Simulation summary

crystal & space group & system & functional & remark & result \\
\hline
monoclinic ZrO2 & P21/c & B on Zr's site & HSE & the host's gap may be too narrow; not checked against measurements & transition level above valence band (+3/+2) 0.38 eV; transition level below conduction band (+3/+2) 4.91 eV \\
CaF2 & Fm-3m & Y on Ca's site next to a vacancy of Ca, in its lowest form at each charge & r²SCAN & not checked against measurements & transition level above valence band (0/-1) 0.52 eV; pressure coefficient of the transition level's height above the valence band (0/-1) 32 meV/GPa; pressure coefficient of the transition level's depth below the conduction band (0/-1) 35 meV/GPa \\
GeAsSe & Pnna & interstitial P & DD-RSH-CAM & a lower state may be missing; the guest may have taken a host atom's site; this method missed its lab check & transition level above valence band (+2/+1) 0.55 eV \\
InAl7N8 & Cm & H on N's site, an ordered alloy, on the 4b site with 3 Al + 1 In neighbours at a mean 1.92 Å & DD-RSH-CAM & a charge may not be stable & transition level above valence band (0/-1) 5.10 eV; transition level below conduction band (0/-1) 0.11 eV \\
rutile tin dioxide & P42/mnm & platinum on the tin site & r2SCAN with HSE06 band edges & spin-orbit coupling matters here, and is left out; less sure for a partly filled d or f shell; the host's gap may be too narrow & transition level above valence band (+1/0) 1.22 eV; transition level below conduction band (+1/0) 1.63 eV \\
cubic MgZn7Se8 & F-43m & phosphorus interstitial, an ordered alloy & r2SCAN with HSE06 band edges & a lower state may be missing; the guest may have taken a host atom's site; a charge may not be stable; an unsure finite-size correction; the host's gap may be too narrow & transition level above valence band (+3/+1) 0.24 eV; transition level below conduction band (+3/+1) 2.25 eV \\
α-quartz silica & P3221 & carbon on the oxygen site neighboring the potassium interstitial, net spin 2 μB at charge +1 and 1 μB at charge 0, in a metastable form at charge +1 & r²SCAN & this method missed its lab check & transition level above valence band (+1/0) 1.30 eV; transition level below conduction band (+1/0) 5.30 eV \\
silicon (Si) & - & substitutional gold atom neighboring a substitutional gallium atom, net spin 1 μB at charge -1 and 0 μB at charge -2 & DD-r2SCAN & - & transition level above valence band (-1/-2) 1.11 eV; transition level below conduction band (-1/-2) 0.04 eV \\
β-gallium oxide & C2/m & nitrogen on the oxygen site neighboring a vacant oxygen site, on the O site with 3 Ga neighbours at a mean 1.91 Å and the O site with 4 Ga neighbours at a mean 2.01 Å, net spin 0 μB at charge +1 and 1 μB at charge 0, in a metastable form at charge +1 & HISS & one charge is never the lowest (negative U); this method missed its lab check & transition level above valence band (+1/0) 4.20 eV; transition level below conduction band (+1/0) 1.19 eV \\
rhombohedral PZT 50/50 (Pb2ZrTiO6) & R3m & beryllium on the zirconium site & DD-RSH-CAM & - & transition level above valence band (0/-2) 0.84 eV; transition level below conduction band (0/-2) 3.58 eV \\
4H-silicon carbide & - & germanium on the silicon site neighboring sulfur on the carbon site, on the hexagonal site of C and the hexagonal site of Si, net spin 0 μB at charge +2 and 1 μB at charge +1 & HISS & the pair isn't bound at some charges; this method missed its lab check & transition level above valence band (+2/+1) 3.00 eV; transition level below conduction band (+2/+1) 0.68 eV \\
Zn_i in amorphous MgSiO3 & - & mean over cells' lowest sites & DD-PBE0 on r2SCAN geometries & not checked against measurements; a learned potential made the glass & transition level above valence band (+2/0) 5.27 eV \\